Within r2SCAN+rVV10 shifted to the HSE06 gap, C9H12ClN3O4 [P-1] is found to have a photon energy at which the direct absorption coefficient reaches 1 μm⁻¹ of 3.39 eV, a theoretical absorption onset relative to the band gap of 0.15 eV, a photon energy at which the direct absorption coefficient reaches 10 μm⁻¹ of 3.43 eV, a direct absorption coefficient at 589 nm of 0.00 per μm and a η_max of an ideal 0.5 μm thick solar cell (direct transitions only) of 1.7 %.

Within r2SCAN+rVV10 shifted to the HSE06 gap, RbSbCl6 [C2/c, monoclinic] is found to have a photon energy at which the direct absorption coefficient reaches 1 μm⁻¹ of 3.52 eV, a theoretical absorption onset relative to the band gap of 0.11 eV, a photon energy at which the direct absorption coefficient reaches 10 μm⁻¹ of 3.77 eV, a direct absorption coefficient at 589 nm of 0.00 per μm and a η_max of an ideal 0.5 μm thick solar cell (direct transitions only) of 1.2 %.

Within r2SCAN shifted to the HSE06 gap, NaRhSi2O6 [C2/c, monoclinic] is found to have a photon energy at which the direct absorption coefficient reaches 1 μm⁻¹ of 3.87 eV, a theoretical absorption onset relative to the band gap of 0.06 eV, a photon energy at which the direct absorption coefficient reaches 10 μm⁻¹ of 4.39 eV, a direct absorption coefficient at 589 nm of 0.00 per μm and a η_max of an ideal 0.5 μm thick solar cell (direct transitions only) of 0.1 %.

Within r2SCAN shifted to the HSE06 gap, CeThO4 [P4/mmm, tetragonal] is found to have a photon energy at which the direct absorption coefficient reaches 1 μm⁻¹ of 3.61 eV, a theoretical absorption onset relative to the band gap of 0.36 eV, a photon energy at which the direct absorption coefficient reaches 10 μm⁻¹ of 3.73 eV, a direct absorption coefficient at 589 nm of 0.00 per μm and a η_max of an ideal 0.5 μm thick solar cell (direct transitions only) of 1.0 %.

Within r2SCAN+U shifted to the HSE06 gap, marinite Li2Co(SO4)2 is found to have a photon energy at which the direct absorption coefficient reaches 1 μm⁻¹ of 5.42 eV, a theoretical absorption onset relative to the band gap of 0.43 eV, a photon energy at which the direct absorption coefficient reaches 10 μm⁻¹ of 6.75 eV, a direct absorption coefficient at 589 nm of 0.00 per μm and a η_max of an ideal 0.5 μm thick solar cell (direct transitions only) of 0.0 %.

C17H10N4O5 [C2/c, monoclinic] was studied in r2SCAN+rVV10 shifted to the HSE06 gap, where its photon energy at which the direct absorption coefficient reaches 1 μm⁻¹ equals 2.88 eV, its theoretical absorption onset relative to the band gap equals 0.02 eV, its photon energy at which the direct absorption coefficient reaches 10 μm⁻¹ equals 2.93 eV, its direct absorption coefficient at 589 nm equals 0.00 per μm and its η_max of an ideal 0.5 μm thick solar cell (direct transitions only) equals 5.5 %.

Within r2SCAN shifted to the HSE06 gap, monoclinic LaSc3(BO3)4 [C2/c, monoclinic] is found to have a photon energy at which the direct absorption coefficient reaches 1 μm⁻¹ of 6.65 eV, a theoretical absorption onset relative to the band gap of 0.21 eV, a photon energy at which the direct absorption coefficient reaches 10 μm⁻¹ of 6.88 eV, a direct absorption coefficient at 589 nm of 0.00 per μm and a η_max of an ideal 0.5 μm thick solar cell (direct transitions only) of 0.0 %.

AcScTeO6 [P312] was studied in r2SCAN shifted to the HSE06 gap, where its photon energy at which the direct absorption coefficient reaches 1 μm⁻¹ equals 5.42 eV, its theoretical absorption onset relative to the band gap equals 0.64 eV, its photon energy at which the direct absorption coefficient reaches 10 μm⁻¹ equals 5.88 eV, its direct absorption coefficient at 589 nm equals 0.00 per μm and its η_max of an ideal 0.5 μm thick solar cell (direct transitions only) equals 0.0 %.

KAuO [I4/mmm, tetragonal] was studied in r2SCAN shifted to the HSE06 gap+SOC, where its photon energy at which the direct absorption coefficient reaches 1 μm⁻¹ equals 3.08 eV, its theoretical absorption onset relative to the band gap equals 0.38 eV, its photon energy at which the direct absorption coefficient reaches 10 μm⁻¹ equals 3.78 eV, its direct absorption coefficient at 589 nm equals 0.00 per μm and its η_max of an ideal 0.5 μm thick solar cell (direct transitions only) equals 3.4 %.

Within r2SCAN+rVV10 shifted to the HSE06 gap, C8H12N8O5 [P-1] is found to have a photon energy at which the direct absorption coefficient reaches 1 μm⁻¹ of 4.27 eV, a theoretical absorption onset relative to the band gap of 0.02 eV, a photon energy at which the direct absorption coefficient reaches 10 μm⁻¹ of 4.31 eV, a direct absorption coefficient at 589 nm of 0.00 per μm and a η_max of an ideal 0.5 μm thick solar cell (direct transitions only) of 0.0 %.

Within r2SCAN shifted to the HSE06 gap, Cs2Pb(NO3)2Cl2 [I41/amd] is found to have a photon energy at which the direct absorption coefficient reaches 1 μm⁻¹ of 3.84 eV, a theoretical absorption onset relative to the band gap of 0.00 eV, a photon energy at which the direct absorption coefficient reaches 10 μm⁻¹ of 4.57 eV, a direct absorption coefficient at 589 nm of 0.00 per μm and a η_max of an ideal 0.5 μm thick solar cell (direct transitions only) of 0.2 %.

Within r2SCAN+rVV10 shifted to the HSE06 gap, Mg4ZnSe5 [R3m, rhombohedral] is found to have a photon energy at which the direct absorption coefficient reaches 1 μm⁻¹ of 3.08 eV, a theoretical absorption onset relative to the band gap of 0.02 eV, a photon energy at which the direct absorption coefficient reaches 10 μm⁻¹ of 4.46 eV, a direct absorption coefficient at 589 nm of 0.00 per μm and a η_max of an ideal 0.5 μm thick solar cell (direct transitions only) of 3.7 %.

Within r2SCAN+U shifted to the HSE06 gap, CaFe2O4 [Cmcm, orthorhombic] is found to have a photon energy at which the direct absorption coefficient reaches 1 μm⁻¹ of 3.31 eV, a theoretical absorption onset relative to the band gap of 0.32 eV, a photon energy at which the direct absorption coefficient reaches 10 μm⁻¹ of 3.66 eV, a direct absorption coefficient at 589 nm of 0.00 per μm and a η_max of an ideal 0.5 μm thick solar cell (direct transitions only) of 1.9 %.

BaGeS3 [C2/m] was studied in r2SCAN+rVV10 shifted to the HSE06 gap, where its photon energy at which the direct absorption coefficient reaches 1 μm⁻¹ equals 3.51 eV, its theoretical absorption onset relative to the band gap equals 0.31 eV, its photon energy at which the direct absorption coefficient reaches 10 μm⁻¹ equals 4.02 eV, its direct absorption coefficient at 589 nm equals 0.00 per μm and its η_max of an ideal 0.5 μm thick solar cell (direct transitions only) equals 1.3 %.

C18H17FN2O [P-1, triclinic] was studied in r2SCAN+rVV10 shifted to the HSE06 gap, where its photon energy at which the direct absorption coefficient reaches 1 μm⁻¹ equals 3.61 eV, its theoretical absorption onset relative to the band gap equals 0.12 eV, its photon energy at which the direct absorption coefficient reaches 10 μm⁻¹ equals 3.73 eV, its direct absorption coefficient at 589 nm equals 0.00 per μm and its η_max of an ideal 0.5 μm thick solar cell (direct transitions only) equals 0.9 %.

Within r2SCAN shifted to the HSE06 gap, Nd4Si2O7S3 [I41/amd] (remark: 4f levels left out) is found to have a photon energy at which the direct absorption coefficient reaches 1 μm⁻¹ of 3.89 eV, a theoretical absorption onset relative to the band gap of 0.28 eV, a photon energy at which the direct absorption coefficient reaches 10 μm⁻¹ of 4.31 eV, a direct absorption coefficient at 589 nm of 0.00 per μm and a η_max of an ideal 0.5 μm thick solar cell (direct transitions only) of 0.2 %.

Within r2SCAN shifted to the HSE06 gap, KNd(SO4)2 [P21/c, monoclinic] (remark: 4f levels left out) is found to have a photon energy at which the direct absorption coefficient reaches 1 μm⁻¹ of 7.55 eV, a theoretical absorption onset relative to the band gap of 0.05 eV, a photon energy at which the direct absorption coefficient reaches 10 μm⁻¹ of 7.95 eV, a direct absorption coefficient at 589 nm of 0.00 per μm and a η_max of an ideal 0.5 μm thick solar cell (direct transitions only) of 0.0 %.

K2NdP5O15 [Cc, monoclinic] was studied in r2SCAN shifted to the HSE06 gap (remark: 4f levels left out), where its photon energy at which the direct absorption coefficient reaches 1 μm⁻¹ equals 7.72 eV, its theoretical absorption onset relative to the band gap equals 0.50 eV, its photon energy at which the direct absorption coefficient reaches 10 μm⁻¹ equals 8.69 eV, its direct absorption coefficient at 589 nm equals 0.00 per μm and its η_max of an ideal 0.5 μm thick solar cell (direct transitions only) equals 0.0 %.

LiMgVO4 [Cmcm] was studied in r2SCAN shifted to the HSE06 gap, where its photon energy at which the direct absorption coefficient reaches 1 μm⁻¹ equals 5.23 eV, its theoretical absorption onset relative to the band gap equals 0.16 eV, its photon energy at which the direct absorption coefficient reaches 10 μm⁻¹ equals 5.37 eV, its direct absorption coefficient at 589 nm equals 0.00 per μm and its η_max of an ideal 0.5 μm thick solar cell (direct transitions only) equals 0.0 %.

HP-KB3O5 was studied in r2SCAN shifted to the HSE06 gap, where its photon energy at which the direct absorption coefficient reaches 1 μm⁻¹ equals 8.42 eV, its theoretical absorption onset relative to the band gap equals 0.76 eV, its photon energy at which the direct absorption coefficient reaches 10 μm⁻¹ equals 9.12 eV, its direct absorption coefficient at 589 nm equals 0.00 per μm and its η_max of an ideal 0.5 μm thick solar cell (direct transitions only) equals 0.0 %.

RbKTcBr6 [P-31c, trigonal] was studied in r2SCAN+rVV10 shifted to the HSE06 gap, where its photon energy at which the direct absorption coefficient reaches 1 μm⁻¹ equals 2.87 eV, its theoretical absorption onset relative to the band gap equals 0.01 eV, its photon energy at which the direct absorption coefficient reaches 10 μm⁻¹ equals 2.93 eV, its direct absorption coefficient at 589 nm equals 0.00 per μm and its η_max of an ideal 0.5 μm thick solar cell (direct transitions only) equals 6.2 %.

ScIn2AlO6 [R3, rhombohedral] was studied in r2SCAN shifted to the HSE06 gap, where its photon energy at which the direct absorption coefficient reaches 1 μm⁻¹ equals 4.42 eV, its theoretical absorption onset relative to the band gap equals 0.20 eV, its photon energy at which the direct absorption coefficient reaches 10 μm⁻¹ equals 5.13 eV, its direct absorption coefficient at 589 nm equals 0.00 per μm and its η_max of an ideal 0.5 μm thick solar cell (direct transitions only) equals 0.0 %.

Within r2SCAN+rVV10 shifted to the HSE06 gap, KCdCl2F [P21/m, monoclinic] is found to have a photon energy at which the direct absorption coefficient reaches 1 μm⁻¹ of 5.37 eV, a theoretical absorption onset relative to the band gap of 0.25 eV, a photon energy at which the direct absorption coefficient reaches 10 μm⁻¹ of 6.13 eV, a direct absorption coefficient at 589 nm of 0.00 per μm and a η_max of an ideal 0.5 μm thick solar cell (direct transitions only) of 0.0 %.

Within r2SCAN+rVV10 shifted to the HSE06 gap, C12H28N6NiS2 [P-1, triclinic] is found to have a photon energy at which the direct absorption coefficient reaches 1 μm⁻¹ of 4.89 eV, a theoretical absorption onset relative to the band gap of 0.31 eV, a photon energy at which the direct absorption coefficient reaches 10 μm⁻¹ of 6.08 eV, a direct absorption coefficient at 589 nm of 0.00 per μm and a η_max of an ideal 0.5 μm thick solar cell (direct transitions only) of 0.0 %.